r2SCAN molecular dynamics run on bare Al(110), recoil ejection of Al from the surface, kick along the outward normal to the Al atom, which has 11 Al-Al bonds to the surface and lies 1.28 Å below the highest atom, 0.90 nm² cell at 0 K (remark: not checked against measurements) finished: estimated final outward KE of ejected Al following a recoil of 5.462 eV = 0.23 eV, estimated final outward KE of ejected Al following a recoil of 6.345 eV = 1.28 eV